* indium(III) arsenide, Si interstitial (Siᵢ), Δμi = 0 for all elements, relative to the elemental phases: r2SCAN+rVV10 with HSE06 band edges (remark: a lower state may be missing; not checked against measurements) formation energy with Fermi level in mid gap 2.24 eV, most stable charge with Fermi level in mid gap 2 e
* gaseous P(tBu), name: (tert-butyl)phosphorus: binary-encounter-Bethe (BEB) theory on Hartree-Fock orbitals with an ωB97M-V threshold (remark: not checked against measurements) electron-impact ionization rate coefficient (Maxwellian electrons, kT = 2 eV) 5.7e-16 m³/s, electron-impact ionization rate coefficient (Maxwellian electrons, kT = 3 eV) 3.8e-15 m³/s, electron-impact ionization rate coefficient (Maxwellian electrons, kT = 5 eV) 2.2e-14 m³/s, electron-impact ionization rate coefficient (Maxwellian electrons, kT = 10 eV) 1.1e-13 m³/s